Simulation summary

Se4 Ti5 (space group I4/m)
functional: r2SCAN-L
D(E) averaged from about 0.2 eV below to about 0.2 eV above E_F: 0.773 states/eV per atom